Cs₃NiO₆ in No. 2 by r2SCAN+U -> calculated electronic band gap 0.60 eV
AsF₃Li₆ in No. 129 by r2SCAN meta-GGA -> calculated electronic band gap 0.68 eV
Be₃Bi₄O₃ in No. 150 by r2SCAN+rVV10 -> calculated electronic band gap 0.00 eV
NbO₅TiTl in No. 11 by r2SCAN+rVV10 -> calculated electronic band gap 2.90 eV
BaZn₂ in No. 74 by r2SCAN meta-GGA -> calculated electronic band gap 0.00 eV
B27-titanium monoboride by DFT (PBE) -> calculated electronic band gap 0.00 eV; vs measured: band gap 0 eV (a metal, no gap)
La₄P₃ in No. 166 by r2SCAN+rVV10 -> calculated electronic band gap 0.00 eV
HoLiO₂ in No. 141 by HSE06 hybrid DFT (remark: 4f levels left out) -> calculated electronic band gap 5.86 eV
BrIrSn in No. 198 by HSE06 hybrid DFT -> calculated electronic band gap 1.84 eV
AuInTb in No. 189 by DFT (PBE) (remark: 4f levels left out) -> calculated electronic band gap 0.00 eV
scheelite-type lead molybdate by HSE06 hybrid DFT -> calculated electronic band gap 3.61 eV
barium tetrafluoroberyllate (BaBeF₄) in No. 216 by r2SCAN+rVV10 -> calculated electronic band gap 6.42 eV